LDA gives chromium monophosphide (space group #109) a density of states within about 0.2 eV of the Fermi energy of 0.970 states/eV per atom and a mean magnitude of the group velocity on the Fermi surface of 2.279 10⁵ m/s.
PBEsol+SOC predicts that Pu2Rh2In (space group P4/mbm) has a density of states within about 0.2 eV of the Fermi energy of 2.434 states/eV per atom, a maximum spin magnetic moment on a single atom of 4.399 μB and a largest magnitude of the atomic orbital moment μ_L of 2.512 μB.